Crystal  Space group  System  Method  Remark  Result
Cu3In2  P-3m1  Vac_{Cu}^{0} center (11-fold site), cell size N_atoms = 45  vdW-DF2  -  density of states within about 0.4 eV of the Fermi energy 0.216 states/eV per atom
Ca2Ir2Ni(100) surface  Immm  6.5 Å thick layer  r²SCAN  -  average nearest-neighbour interatomic distance 2.634 Å; extent of the slab's atomic coordinates along the surface normal 4.661 Å; minimum interatomic distance 2.367 Å
fcc Ir  Fm-3m  -  GGA-PBEsol  -  density of states within about 0.4 eV of the Fermi energy 0.914 states/eV per atom
MnNi14Sn  P4/mmm  -  HSE  doubtful: the cells may be in different spin or electronic states, so their differences needn't come from the stated change  maximum local spin moment 3.954 μB
GaAl3PSb3  R3m  Vac_{Ga}^{0} center, cell size N_atoms = 32  HSEsol  -  density of states within about 0.4 eV of the Fermi energy 0.237 states/eV per atom
RbMo3Se3  P63/m  (0001) surface, 6.7 Å film  SevenNet-l3i5 (machine-learned potential)  -  surface energy 0.69 J/m^2
Pb6S5Te  P2/m  -  r²SCAN  -  V/N 28.0 A^3/atom
La5GaSe4  I4/m  N substituting for Se, 1 in 12  HSE  -  density of states within about 0.4 eV of the Fermi energy 0.307 states/eV per atom